Computed values

r²SCAN+rVV10 predicts that Fm-3m Co2MnGe(100) on P63/mmc Al5C3N(0001) (remark: this method failed a lab check: work of separation) has an ideal work of separation of 2.63 J/m^2.

r²SCAN+rVV10 gives cesium (110) on an aluminum diboride (0001) substrate an ideal work of separation of 1.32 J/m^2, a shortest nearest-neighbor distance across the interface of 3.06 Å and a Φ(Cs) − Φ(AlB2) of -3.90 eV.

r²SCAN+rVV10 predicts that LaMg3 (100) on a dicobalt silicide (001) substrate has an ideal work of separation of 3.11 J/m^2, a shortest nearest-neighbor distance across the interface of 2.51 Å and a Φ(LaMg3) − Φ(Co2Si) of -1.66 eV.

r²SCAN+rVV10 predicts that titanium trialuminide (112) on a thallium fluoride (100) substrate (remark: this method failed a lab check: work of separation) has an ideal work of separation of 0.676 J/m^2.

r²SCAN+rVV10 gives strontium titanate (100) on an indium nitride (10-10) substrate an ideal work of separation of 1.64 J/m^2, a shortest nearest-neighbor distance across the interface of 1.91 Å and a potential step due to the interface dipole of 0.413 eV.

r²SCAN+rVV10 predicts that CaAg (111) on a Te2SO7 (110) substrate (remark: this method failed a lab check: work of separation) has an ideal work of separation of 4.18 J/m^2.

r²SCAN+rVV10 predicts that Ti3B4 (001) on a PdCoO2 (01-12) substrate has an ideal work of separation of 3.29 J/m^2, a shortest nearest-neighbor distance across the interface of 1.89 Å and a Φ(Ti3B4) − Φ(PdCoO2) of -1.26 eV.

r²SCAN+rVV10 predicts that β-W (110) on a CdZnTe2 (112) [zincblende (110)] substrate (remark: this method failed a lab check: work of separation) has an ideal work of separation of 2.18 J/m^2.